| Compound | Case | Functional | Remark | CBM energy at the K point referenced to the top-surface vacuum level [eV] | Layer-resolved CBM weight (layer 1, numbered bottom to top) [%] | Layer-resolved CBM weight (layer 2, numbered bottom to top) [%] | Layer-resolved CBM weight (layer 3, numbered bottom to top) [%] | Layer-resolved CBM weight (layer 4, numbered bottom to top) [%] | Layer-resolved CBM weight (layer 5, numbered bottom to top) [%] |
|---|---|---|---|---|---|---|---|---|---|
| 5-layer stack of WS2 in AbA CaC AbA CaC AcA stacking | bottom-up stacking notation, uppercase anions | HSE06 on r²SCAN+rVV10 geometries | not checked against measurements | -3.804 | 0.00 | 50 | 0.00 | 50 | 0.00 |